First-principles data

Al5As3Ga2P4 (space group R3m, no. 160); r²SCAN; min. optical phonon freq. at Γ (imag. as negative): 46.32 cm^-1; directionally averaged lattice thermal conductivity κ_L at 300 K: 36.68 W/mK; κ_lat ⊥ c at 300 K: 44.52 W/mK; c-axis phonon thermal conductivity κ_ph at T = 300 K: 21.02 W/mK; direction-averaged lattice contribution to the thermal conductivity at 300 K with every element isotopically pure: 37.14 W/mK
rhombohedral Ba2BiO6Ta, under 10 GPa pressure; r²SCAN (remark: without LO-TO splitting); top zone-centre optical mode: 831 cm^-1
Pt5Ga (space group Cmmm); r²SCAN; length of lattice vector a: 3.951 Å; b lattice parameter: 11.68 Å; cell length c: 3.916 Å; ρ: 19.21 g/cm3; average distance from each atom to its closest neighbor: 2.726 Å
I4Li2Pb (space group C2/m, no. 12); SCAN; ΔE_f: -1.20 eV/atom
rutile germanium dioxide (space group P42/mnm, no. 136), +2% strain applied along the [110] axis; HSE; calculated lowest direct bandgap: 3.654 eV [measured: unstrained GeO2 (rutile, P42/mnm): band gap 4.68 eV]
F2MgSr (space group R-3m, no. 166); GGA-PBEsol; min. optical phonon freq. at Γ (imag. as negative): 31.32 cm^-1
AgNaO2 (space group C2/c, no. 15); GGA-PBEsol; min. optical phonon freq. at Γ (imag. as negative): 109.8 cm^-1; mean high-frequency relative permittivity: 4.755; n_avg (long-wavelength limit, mean over directions): 2.180
GaBiCl6 (space group P312); SevenNet-0+D3(BJ) (machine-learned potential); average volume per atom: 28.1 Å³ per atom
stannite Cu2HgSe4Sn (space group I-42m, no. 121), +0.5% strain applied along the [110] axis; SevenNet-l3i5+D3(BJ) (machine-learned potential) (remark: without LO-TO splitting); top zone-centre optical mode: 224 cm^-1
InN6Sc2Y3 (space group C2/m, no. 12); r²SCAN; calculated bandgap: 1.08 eV
AsNY2 (space group P4/mmm, no. 123), under 10 GPa pressure; r²SCAN; relative volume variation: -7.840 %
rhombohedral nickel carbide; MS0; average volume per atom: 9.5 Å³ per atom